{"compound": "HfZr3N4", "space_group": "Pm-3m", "method": "DFT (r2SCAN)", "ω_log (r2SCAN) [meV]": 27.9, "defect-free London length λ_L [nm]": 30, "clean-limit coherence length (r2SCAN) [nm]": 58, "relative spread of the superconducting gap Δ_k across the Fermi surface in r2SCAN [%]": 46, "r2SCAN-calculated λ × mean-squared phonon energy [meV²]": 1207}
{"compound": "Pd2Cu5Be5", "space_group": "P4/nmm", "system": "wavelength: 532, thickness: 10", "method": "PBEsol, for the best-conducting or the mean polarisation", "remark": "above a zero of ε1 at 3.89 eV that is too damped to count", "lowest plasmon energy (best-conducting or mean polarization) [eV]": 15.53}
{"compound": "HfB4", "space_group": "P4/mbm", "method": "DFT (PBEsol)", "K_0 [GPa]": 212}
{"compound": "Ba2GaAl3S8", "space_group": "Pm", "method": "DFT (r2SCAN)", "formation enthalpy [eV per atom]": -1.7}
{"compound": "BaSnGeSbAs", "space_group": "P42", "method": "hybrid DFT (HSE06)", "formation enthalpy [eV per atom]": -0.5}
{"compound": "CaMgTaN3", "space_group": "Cc", "method": "r2SCANh", "net magnetic moment μ [μB/atom]": 0.0}
{"compound": "AgCdBeInTe4", "space_group": "I-4", "method": "G0W0 with spin-orbit coupling", "calculated E_g [eV]": 1.2}
{"compound": "Ba3Cu26O16", "space_group": "R32", "method": "r2SCAN+U", "V/N [Å3/atom]": 15}